Computed values

1. rhombohedral AsRhF6 in R-3: HSE06 calculated smallest direct gap 3.524 eV
2. rhombohedral Na5H4F in R-3m, (0001) biaxial strain, ε = -0.5%: HSE06 calculated smallest direct gap 5.457 eV, total energy per atom referenced to zero strain 0.180 meV/atom, average in-plane stress (σxx + σyy)/2 (tensile > 0) -0.349 GPa